Simulation summary

Pd(001) top electrode / P4mm BaTiO3(001) / SrO-terminated SrRuO3(001) bottom electrode stack under short-circuit conditions, 17 cation planes thick, ending in TiO2, cubic perovskite SrRuO3 and fcc Pd strained to fit the film, abrupt single-domain model, polarized away from the top interface, reached by spontaneous reversal from the opposite polarity, at the interface that the polarization points toward by r2SCAN+rVV10 (remark: not checked against measurements) -> interlayer spacing between the last cation layer of the film and the first electrode layer 1.87 Å, electrode rumpling (first atomic layer) 0.11 Å, areal Bader charge density of the nearer half of the electrode 0.54 e/nm², ⟨q_Bader⟩ of the film's outermost O atoms -1.32 e, maximum height of the film's O atoms above its outermost cation plane -0.09 Å
organosilicate glass (SiCOH) with CH2 as a quarter of its bridges (modelled as Si32C16O48H32), reaction Si-C + CH3OH → Si-OCH3 + H-C of one molecule with one Si-C bond, lowest found in a search over such bonds by rev-vdW-DF2 on r2SCAN+rVV10 geometries (remark: the same calculation in r2SCAN+rVV10 missed its lab check on reaction energies; the glass is a bond-switching model) -> Δ_rE relative to the infinitely separated molecule and glass, negative if exoergic -1.20 eV
gas-phase reaction of Rh(CH2CHCH2)(CO)2 with GeH4 giving the oxidative-addition product RhH(CH2CHCH2)(GeH3)(CO)2 by transition-state theory with Eckart tunneling on PW6B95-D3(BJ)//ωB97X-D3(BJ) (remark: the same calculation in ωB97M-V missed its lab check on rates; part of the path wasn't followed, so the barrier may be higher; may be far slower at low pressure) -> log₁₀ of the rate coefficient in cm³ molecule⁻¹ s⁻¹ at 100 °C in the high-pressure limit -16.6, log₁₀ of the rate coefficient in cm³ molecule⁻¹ s⁻¹ at 200 °C in the high-pressure limit -16.0, log₁₀ of the rate coefficient in cm³ molecule⁻¹ s⁻¹ at 300 °C in the high-pressure limit -15.6, log₁₀ of the rate coefficient in cm³ molecule⁻¹ s⁻¹ at 400 °C in the high-pressure limit -15.2
ClF3 on 2×1-reconstructed Si0.5Ge0.5(100) with both atoms of each dimer capped by one Cl, coverage 0.82 per nm², intact by r2SCAN+rVV10 (remark: not checked against measurements; one random arrangement of the alloy; at best metastable, as a reacted form is lower in r2SCAN+rVV10) -> adsorbate binding energy E_b (more negative = stronger binding) -0.48 eV